We ran HSE06-D3//r2SCAN+rVV10 on C2H4 adsorbate on a dried a-SiO2 slab with strained, exposed Si and 1.4 free OH groups/nm² (intact molecule, surface coverage 0.69 nm^-2) (remark: the same calculation in r2SCAN+rVV10 missed its lab check; one small patch, and a learned potential made the glass; the surface is metastable, as it has a lower form; at best metastable, as a reacted form is lower in r2SCAN+rVV10) and found that its adsorption energy (negative if bound) is -0.47 eV.